Calculated properties

Formula  Space group  System  Functional  Remark  Result
layered hexagonal (held flat) AlN with Ca on 16.7% of the cation sites and Ti on 16.7% of the cation sites  -  clamped to the wurtzite phase's (0001) plane at +1% biaxial strain, one quasi-random Al32Ca8Ti8N48 cell  r2SCAN+rVV10  not checked against measurements  lattice parameter a 3.282 Å; cell parameter c 4.497 Å
clean C54 TiSi2(001) surface  -  C atom (in C3H9Si; bonded to 3 H and Si; one of 2 alike) of reacted SiMe3F (split into C3H9Si (on Si and Ti) and F (on Ti)), adsorbed at an areal density of 0.64/nm²  r2SCAN+rVV10  the thin slab distorts; the surface is metastable, as it has a lower form; other products may be lower  d_C-H 1.09 Å; d_C-Si 1.88 Å; Δz above the uppermost heavy atom of the adsorbate-free surface 3.4 Å
AlClI3* → AlI3* + Cl* on Al/Cu-terminated η2-CuAl(001) (axes b < c < a)  -  -  rev-vdW-DF2  this method missed its lab check  activation energy (Ea) relative to the adsorbed reactant state 0.02 eV
SnO2 (amorphous)  -  one Ar atom, guest in the most stable position of one cell, its centre 2.06 Å from the nearest atom of the empty glass, nearest guest–host pair Ar–O at 2.70 Å  PBE0-D3(BJ) on r2SCAN+rVV10 geometries  not checked against measurements; a learned potential made the glass; bonds of the glass change  insertion energy (from the gas phase, negative when bound) 1.70 eV
anatase TiO2  -  nearest-neighbor Al_Ti–F_O pair, charge +1, spin 1/2, about C1 symmetry, nucleus: O with 1 Al at 1.84 Å and 2 Ti at 1.90 to 1.98 Å, 2.65 Å from the atom with the most spin  r2SCAN on HSE06 geometries  a lower, rearranged state exists; in a test radical the isotropic part was over 25% off the all-electron value  ¹⁷O isotropic hyperfine coupling constant -12.1 MHz; ¹⁷O dipolar hyperfine coupling T (A∥ = a_iso + 2T) -9.18 MHz
aqueous [WF4(OH)2]²⁻  -  octahedral, triplet  ωB97M-V/SMD//B3LYP-D4 with no outer waters  -  IAO net charge q(W) 1.84 e; average F ligand charge (IAO) -0.69 e; IAO group charge averaged over the hydroxide ligands -0.53 e; partial charge on the most positive H atom from intrinsic atomic orbital analysis 0.380 e; spin population ρs(W) 1.81
low quartz (SiO2)  -  nearest-neighbor C_Si–Na_i pair, charge 0, spin 1/2, about C1 symmetry, nucleus: Na with 6 O at 2.10 to 2.77 Å, part of the defect, 2.91 Å from the atom with the most spin  HSE06 hybrid DFT  the isotropic part lacks core polarization  ²³Na isotropic hyperfine coupling constant 9.59 MHz; anisotropic ²³Na hyperfine constant b (A∥ = a + 2b) 0.83 MHz
bare NiSi(010), in the setting Pnma, whose b is the shortest axis  -  C atom (in CH3; bonded to 3 H, and to Si of the surface) of reacted Pt(MeCp)Me3 (split into C2H6Pt (on Ni and Si), C6H7 (on Ni and Si) and CH3 (on Si)), coverage 0.89 per nm²  r2SCAN ΔSCF on r2SCAN+rVV10 geometries  its lab check passed, but had no case like this; the thin slab distorts; the surface is metastable, as it has a lower form; other products may be lower  C 1s core-level binding energy relative to EF (calibrated against one experimental peak) 283.62 eV
gaseous AsS2  -  name: arsenic disulfide  binary-encounter-Bethe (BEB) theory on G0W0 levels//ωB97X-D3(BJ)  not checked against measurements  electron-impact TICS at 70 eV 11.7 Å²; electron-impact TICS at 100 eV 10.7 Å²; electron-impact TICS at 200 eV 7.85 Å²; electron-impact TICS at 500 eV 4.31 Å²; electron-impact TICS at 1000 eV 2.54 Å²
gaseous Pd(acac)2  -  name: bis(acetylacetonato)palladium  r2SCAN-D4//ωB97X-D3(BJ)  not checked against measurements; this method's vertical and adiabatic electronic energies are in an impossible order, so at least one is poor  VIE 7.33 eV; adiabatic IP 7.40 eV
crystalline Fe(CF3COCHCOCF3)2  -  molecular crystal, sp. gr. C2/c, Z_prim = 4, one ordered configuration of the disordered crystal  r2SCAN-D4//rev-vdW-DF2  the same calculation in rev-vdW-DF2 missed its lab check on differences between like compounds  sublimation energy excluding zero-point and thermal contributions 114.7 kJ/mol; Δ_subH at 298 K (approximated by static Δ_subE − 2RT) 109.7 kJ/mol; static sublimation energy (D4 dispersion term only) 64.5 kJ/mol
adsorbate-free NiAl(110)  -  ordered monolayer of the carboxylic acid C7H5F9O2 (R-COOH → RCOO* + ½ H2, R = 1H,1H,2H,2H-perfluorohexyl), 2-molecule cell, 2.47 molecules/nm²  BEEF-vdW on rev-vdW-DF2 geometries  this kind of calculation missed its lab check; such changes were mostly too negative  WF shift vs. uncoated substrate -0.86 eV
reaction Ir(EtCp)(chd)(g) + 3/4 O2(g) → Ir(s) + cyclo[C(CHCH3)CHCHCHCH](g) + C6H6(g) + 3/2 H2O(g)  -  chd: 1,3-cyclohexadiene  ωB97M-V with measured sublimation enthalpies  this method missed its lab check  ΔH_298K for the reaction -2.96 eV
orthorhombic HfO2  Pca2_1, no. 29  Sr_Hf, net spin moment: 2 μB for charge +2, 1 μB for charge +1, metastable defect configuration for charge +1  HISS  the same atoms are lower as another defect; the host itself traps this carrier about as well; this method missed its lab check  (+2/+1) level relative to the valence band maximum 1.14 eV; (+2/+1) level's depth below the conduction band minimum 5.83 eV
diamond cubic Si  Fd-3m  S on Si's site next to Sn on Si's site, in its lowest form at each charge  HSE06 hybrid DFT  -  (+1/0) charge transition level above the VBM at -1.5% hydrostatic volume change 0.930 eV; (+1/0) charge transition level above the VBM at +1.5% hydrostatic volume change 0.955 eV; ε(+1/0) − E_VBM at -2% (001) biaxial strain, lowest-energy orientation 0.789 eV; ε(+1/0) − E_VBM at +2% (001) biaxial strain, lowest-energy orientation 0.757 eV; defect level E(+1/0) − Ev in the most stable orientation, uniaxially stressed along [110] to -1% strain 0.855 eV; defect level E(+1/0) − Ev in the most stable orientation, uniaxially stressed along [110] to +1% strain 0.894 eV
gas-phase dissociative ionization e⁻ + Se(OH)(OtBu) → Se(OtBu) + OH⁺ + 2 e⁻  -  -  PBE0-D3(BJ)//ωB97X-D3(BJ)  not checked against measurements  thermodynamic threshold energy at 0 K 15.73 eV
Br-precovered Mo(321) (6.3 Br per nm²) with adsorbed COOH  -  1.11 nm² of surface per periodic cell  rev-vdW-DF2  -  adsorbate net charge from Bader charge analysis -0.80 e; ΔΦ (after minus before adsorption) 0.14 eV; highest unscaled harmonic adsorbate frequency ω_max 3362 cm-1
Si dangling bond (backed by three C) with added O near the interface of nitrided SiO2 on the polar faces of 4H-SiC  -  0.7 Å into 4H-SiC from interface 1, Si face (0001) of 4H-SiC against nitrided SiO2  r2SCAN meta-GGA  one site in one model; the site was built around H, so may be tight; a lower structure may be missing; the passivant also bonds to other atoms; not checked against measurements  binding energy of O relative to a free O atom (positive if bound), charge state -1 before and after binding 8.18 eV; E_bind relative to an isolated O atom (Fermi energy at the 4H-SiC VBM, positive for exothermic binding) 4.68 eV; Eb vs. free O atom (EF = Ev + Eg/2 in 4H-SiC, > 0 if bound) 7.04 eV; binding energy with respect to free atomic oxygen for a Fermi level at the 4H-SiC conduction-band edge (positive means favourable) 8.18 eV
gaseous MoHI5  -  -  ωB97X-D3(BJ)  -  μ 1.92 D
Sb on W's site in amorphous WSi2  -  mean over sites  PBEsol on r2SCAN geometries  not checked against measurements; a learned potential made the glass; sites were chosen for an easy hop of the host's atom  activation barrier for a jump into an adjacent vacant W site 0.80 eV
SiH3Cl adsorbed on Cl-precovered (9.1 nm⁻²) Si-terminated NbSi2(10-12)  -  1.53 nm² of surface per periodic cell  optB88-vdW//rev-vdW-DF2  the same calculation in rev-vdW-DF2 missed its lab check on clean surfaces; the surface itself rearranges; the layer rearranges into a lower form than its reference; an adsorbed state may be short-lived; the layer has a lower arrangement that the search missed; the search may have missed a lower arrangement of the layer; may include a further rebuilding of the surface; it binds differently on the clean surface  change in adsorbate binding energy from the clean surface (positive = weakened, negative = strengthened) 0.46 eV
hexagonal TiB2  P6/mmm, no. 191  Fe_Ti  optB86b-vdW on r2SCAN geometries  not checked against measurements; may not be converged with the cell's size  defect formation energy of dissolved Fe, chemical potentials fixed by bulk Fe and bulk Ti 3.70 eV
wurtzite GaN  P63mc  Mn on Ga's site next to S on N's site, net spin 4 μB at charge +1 and 5 μB at charge 0, in a metastable form at charge +1  HISS  such barriers missed their lab check, and real ones can be far lower  classical electron capture barrier at charge +1 from the configuration coordinate diagram 1.22 eV; Marcus activation energy for electron capture by the defect in charge state +1 1.37 eV; ΔEb for hole capture, q = 0 (classical, from potential energy curves along the configuration coordinate) 0.14 eV; Marcus barrier height for hole trapping at the defect with charge 0 0.07 eV
tetragonal polymorph of HfO2 (P42/nmc) with 3.12% of its cation sites taken by Y and 3.12% by P  -  fully relaxed, single Hf30YPO64 SQS  DFT-LDA  not checked against measurements  min(apc, bpc, cpc) 5.011 Å; intermediate pseudo-cubic cell parameter 5.019 Å; max(apc, bpc, cpc) 5.094 Å
saddle-point configuration for an inward O hop at the (Al,Co)-terminated CoAl(110) surface  -  4.4×10¹⁴ O atoms/cm² adlayer (3 per cell), weakest-bound atom, others on the surface, between most stable sites at ≤ 2.15 Å and 2.15–4.3 Å depth  rev-vdW-DF2  -  largest O-induced displacement of a host atom (all O atoms in the cell combined) 0.51 Å; host deformation energy E_def (per cell, all O atoms combined) 1.95 eV
RuCp2/Ta(110) (clean surface)  -  undissociated, 0.81 molecules/nm²  vdW-DF2  the same calculation in r2SCAN+rVV10 missed its lab check; partly dissociated, with a bond stretched by over 18%  adsorption energy, negative when adsorption is favourable -2.21 eV
zinc-blende AlAs  -  migration of the Ge_Al–v_Al pair, path: the lowest for long-range travel, charge -2  DD-r2SCAN  not checked against measurements  migration energy ΔEm 2.24 eV; pressure derivative of the migration barrier, dE_m/dP -0.2 Å3; strain derivative of the migration barrier for biaxial strain in the (001) plane (tensile positive), minimum over orientations -48 meV/%; strain derivative of the migration barrier for biaxial strain in the (001) plane (tensile positive), maximum over orientations 99 meV/%; lower limit over orientations of the slope of hopping barrier versus tensile strain, uniaxial loading along [110] -33 meV/%; highest change in migration barrier per unit tensile strain over all orientations, uniaxial stress along [110] 56 meV/%
Cu  Fm-3m, no. 225  ordered alloy with selenium at a site fraction x = 1/16 on the copper sublattice, neutral Cu15Se cell with Im-3m symmetry, [110] tension, lateral contraction and shears free to relax  r2SCAN meta-GGA  not checked against measurements; earlier instabilities weren't tested  ideal tensile strength (ITS, first local maximum in true stress) 4.30 GPa; engineering strain corresponding to the ideal tensile strength 8.2 %; relative change in theoretical tensile strength σth vs. the pure host -20.9 %
orthorhombic ScSi  Cmcm, no. 63  nearest-neighbor C_i–v_Sc pair  RPBE + defect scattering theory  not checked against measurements; only metastable, as the same atoms are lower as a pair; another form has nearly the same energy  Tr(Δρ0)/(3c) (c → 0) 73.1 μΩ cm per at.%
amorphous In-Ga-Zn oxide (In:Ga:Zn = 2:3:1)  -  O atom (bonded to 1 In and 3 Ga; 3.67 Å from the defect) at an O vacancy with one H 3.0 Å away (charge -1; as H on metal; the missing O was bonded to 2 Ga and 1 Zn; the metals nearest to the vacant site are Zn at 1.8 Å, In at 2.0 Å, In at 2.5 Å, Ga at 3.3 Å and Ga at 3.5 Å)  LAK on r2SCAN geometries  such values missed their lab check; a learned potential made the glass; metals trap two of the electrons, and in HSE06 such forms are almost never as stable as charge +1; includes a lasting rearrangement of the glass  ¹⁷O quadrupole coupling constant (C_Q) 3.60 MHz
antiferrodistortive TiSrO3  -  Pd_Ti, total spin moment of 0 μB in the 0 charge state and 1 μB in the -1 charge state  DD-r2SCAN  depends on the cell's size; may include a distortion of the host itself  offset ΔQ of the potential energy curve minima for charge states 0 and -1 2.27 amu^½ Å; largest atom displacement on changing charge state, 0/-1 0.19 Å
the reaction WCl6* + AlH3* → WCl5* + AlH3Cl* on W(110)  -  -  optB88-vdW//rev-vdW-DF2  this method puts whole depositions too far uphill  ΔrE for separately adsorbed species -3.75 eV